HSE06 run on (11-20) ordered K0.5Na0.5HgBr3 surface in R-3, 10.7 Å film (remark: doubtful: the cells may differ in a second way, such as a distortion that only some of them made, so their differences needn't come from the stated change) finished: surface energy per unit area = 0.01 J m⁻²